First-principles data

r²SCAN+rVV10 gives sodium bismuth sulfide (space group P2/c, no. 13) an E$_{form}$ of -0.88 eV per atom. DFT-r2SCAN predicts that Mg2FeCo5As2 (space group P4/mbm) has a mean atomic volume of 13.3 A^3/atom. DFT-r2SCAN predicts that the (001) surface plane of zinc hafnium ruthenium oxide (Zn$_{15}$Hf$_{16}$RuO$_{48}$) (space group P1, no. 1) has a surface formation energy of 1.56 J/m2. r²SCAN+U predicts that the (10$\bar{1}$0) surface plane of Th$_4$Al$_8$LaSr$_3$O$_{24}$ (space group R32, no. 155) has a surface formation energy of 1.29 J/m2. DFT-r2SCAN predicts that the (10$\bar{1}$4) surface plane of smithsonite (zinc carbonate) has a surface formation energy of 0.49 J/m2. r²SCAN+rVV10 predicts that rubidium potassium niobium telluride (RbKNb$_2$Te$_4$) (space group P$\bar{3}$m1, no. 164) has a ρ$_{calc}$ of 5.98 g/cm³, a ΔE vs. competing phases of 51 meV per atom and a cohesive energy (E$_{coh}$) of 3.95 eV per atom. r²SCAN+rVV10 gives SnP$_2$N$_4$ (space group Cmm2, no. 35) an incompressibility of 83 GPa. DFT-r2SCAN gives gold aluminum oxide (Au$_2$AlO$_2$) (space group R$\bar{3}$m, no. 166) a ρ$_{calc}$ of 12.00 g/cm³, a ΔE vs. competing phases of 25 meV per atom, a cohesive energy (E$_{coh}$) of 4.88 eV per atom and a DOS(E$_F$) of 0.40 per eV per atom. r²SCAN+rVV10 predicts that cesium magnesium antimonide (CsMgSb) (space group P4/nmm, no. 129) has an E$_{form}$ of -0.76 eV per atom. DFT-r2SCAN predicts that the (110) surface plane of lead orthogermanate (space group P4$_2$/mbc, no. 135) has an E$_{vac}$ − E$_{VBM}$ of 4.46 eV. RPBE gives the (31$\bar{4}$) surface plane of η′-Sn$_5$Cu$_6$ a work function Φ of 4.21 eV. a fit to the RPA's screening (on r²SCAN's bands) predicts that tin niobium tungsten oxide (Sn$_4$Nb$_8$W$_5$O$_{39}$) (space group P4, no. 75) has a range-separation parameter μ of 1.29 Å⁻¹. r²SCAN+D3 gives hafnium telluride (Hf$_4$Te$_5$) (space group P6$_3$/mmc, no. 194) (remark: the magnetic order is undecided) a largest atomic magnetic moment of 0.21 μB, a spontaneous magnetization of 0.06 T, a magnitude of the spin polarization at the Fermi level of 44 % and an energy by which FM order is favored over the best competing order of 2 meV per magnetic atom. DFT-r2SCAN predicts that Ir₂CuB (iridium copper boride) (space group P6₃/mmc) has a mean atomic volume of 11.9 A^3/atom. DFT-r2SCAN gives Sc$_2$RbOTe$_2$ (space group P4/mmm, no. 123) a ρ$_{calc}$ of 4.65 g/cm³, a ΔE vs. competing phases of 23 meV per atom, a cohesive energy (E$_{coh}$) of 4.72 eV per atom and a DOS(E$_F$) of 0.42 per eV per atom. DFT-HSE06 gives AcB$_3$O$_6$ (space group C2/c, no. 15) a calculated direct gap E$_g$^dir of 7.22 eV.